We ran mBEEF on V2Cu5Ni (space group P-4m2) and found that its mean density of states in a window of roughly ±0.2 eV centred on E_F is 0.773 states/eV per atom. We ran MS-B86bl on LaPtGa3 (space group I4mm) and found that its mean density of states in a window of roughly ±0.2 eV centred on E_F is 0.447 states/eV per atom. We ran AM05 on beta-Nb2C (space group P-31m) and found that its mean density of states in a window of roughly ±0.2 eV centred on E_F is 0.443 states/eV per atom. When YAu2InAl (space group P4/nmm) is calculated with LDA (remark: doubtful), the mean density of states in a window of roughly ±0.2 eV centred on E_F is 0.460 states/eV per atom. We ran LDA on Ti6ZnGa (space group Pm-3) (+4.5% biaxial strain in the (001) plane) and found that its mean density of states in a window of roughly ±0.2 eV centred on E_F is 1.101 states/eV per atom. We ran HSE06 on Co3Ag3Cu (space group Cm) and found that its mean density of states in a window of roughly ±0.2 eV centred on E_F is 0.214 states/eV per atom, its spin polarisation near the Fermi level is -9.62 % and its maximum local spin moment is 2.297 μ_B. We ran r²SCAN-L on CoGaAl2 (space group Cmcm) and found that its mean density of states in a window of roughly ±0.2 eV centred on E_F is 0.381 states/eV per atom. When LaPd6As (space group P4/mmm) is calculated with HSE06, the mean density of states in a window of roughly ±0.2 eV centred on E_F is 0.298 states/eV per atom.